First-principles data

With B2GP-PLYP-D3(BJ)//ωB97X-D3(BJ), we obtain for the dissociative attachment of a free electron to SbOBr (gas phase, products SbBr⁻ and O) (remark: not checked against measurements) a thermodynamic threshold energy at 0 K of 2.95 eV. Calculations on the gas-phase dissociative ionization e⁻ + AsHEt → AsEt + H⁺ + 2 e⁻ with PBE0-D3(BJ)//ωB97X-D3(BJ) (remark: not checked against measurements) yield a thermodynamic threshold energy at 0 K of 16.48 eV. Calculations on the gas-phase ion-pair formation e⁻ + C3F3 → CFCCF⁺ + F⁻ + e⁻ (parent molecule: trifluoropropargyl radical) with ωB97M-V//ωB97X-D3(BJ) (remark: not checked against measurements) yield a thermodynamic threshold energy at 0 K of 10.26 eV. Calculations on the dissociative ionization channel Ir(allyl)(g) + e⁻ → Ir⁺(g) + allyl(g) + 2 e⁻ with r2SCAN-D4//ωB97X-D3(BJ) (remark: not checked against measurements; includes a large, rough spin-orbit shift; a ground state's spin is unsure) yield a thermodynamic threshold energy at 0 K of 11.92 eV. Calculations on the MgF + F⁺ + 2e⁻ channel in the electron ionization of gas-phase MgF₂ with B2GP-PLYP-D3(BJ)//ωB97X-D3(BJ) (remark: not checked against measurements) yield a thermodynamic threshold energy at 0 K of 23.29 eV. Calculations on the gas-phase dissociative electron attachment e⁻ + ZnCl(hmds) → Zn(hmds)⁻ + Cl (hmds: bis(trimethylsilyl)amido) with B2GP-PLYP-D3(BJ)//ωB97X-D3(BJ) (remark: not checked against measurements) yield a thermodynamic threshold energy at 0 K of 2.82 eV. With B2GP-PLYP-D3(BJ)//ωB97X-D3(BJ), we obtain for MoI⁺ formation from gas-phase MoI₂ (e⁻ + MoI₂ → MoI⁺ + I + 2e⁻) (remark: not checked against measurements; includes a large, rough spin-orbit shift) a thermodynamic threshold energy at 0 K of 10.42 eV. Calculations on ion-pair production in the gas phase (e + SiF₃Cl → SiF₃⁺ + Cl⁻ + e) with B2GP-PLYP-D3(BJ)//ωB97X-D3(BJ) (remark: not checked against measurements) yield a thermodynamic threshold energy at 0 K of 10.54 eV. With CCSD(T)//ωB97X-D3(BJ), we obtain for the gas-phase dissociative ionization e⁻ + CF3CF=CHF → CF3CCHF⁺ (rearranged) + F + 2 e⁻ (parent molecule: (Z)-1,2,3,3,3-pentafluoropropene) a thermodynamic threshold energy at 0 K of 13.08 eV. With B2GP-PLYP-D3(BJ)//ωB97X-D3(BJ), we obtain for the gas-phase dissociative ionization e⁻ + LaCl3(NH3) → LaCl3⁺ + NH3 + 2 e⁻ (remark: not checked against measurements) a thermodynamic threshold energy at 0 K of 11.40 eV. With B2GP-PLYP-D3(BJ)//ωB97X-D3(BJ), we obtain for the gas-phase dissociative ionization e⁻ + P(OMe)3 → P(OMe)2 + OCH3⁺ (rearranged) + 2 e⁻ (remark: not checked against measurements) a thermodynamic threshold energy at 0 K of 11.07 eV. Calculations on the gas-phase ion-pair formation e⁻ + MeNHNH2 → CH3NHNH⁺ + H⁻ + e⁻ (parent molecule: methylhydrazine) with ωB97M-V//ωB97X-D3(BJ) (remark: not checked against measurements) yield a thermodynamic threshold energy at 0 K of 9.62 eV. Calculations on the gas-phase dissociative electron attachment e⁻ + SnMe3Br → SnMe2Br⁻ + CH3 with CCSD(T)//ωB97X-D3(BJ) (remark: not checked against measurements) yield a thermodynamic threshold energy at 0 K of 0.52 eV. Calculations on Mn(CO)₅⁺ formation from gas-phase MnBr(CO)₅ (e⁻ + MnBr(CO)₅ → Mn(CO)₅⁺ + Br + 2e⁻) with r2SCAN-D4//ωB97X-D3(BJ) (remark: not checked against measurements) yield a thermodynamic threshold energy at 0 K of 10.57 eV. Calculations on ion-pair production in the gas phase (e + Nb(O)H → NbH⁺ + O⁻ + e) with PBE0-D3(BJ)//ωB97X-D3(BJ) (remark: not checked against measurements) yield a thermodynamic threshold energy at 0 K of 13.13 eV. Calculations on the H₂O⁺ + InCl₂ + 2e⁻ fragmentation channel of gas-phase InCl₂(OH₂) under electron impact with ωB97M-V//ωB97X-D3(BJ) (remark: not checked against measurements) yield a thermodynamic threshold energy at 0 K of 13.11 eV.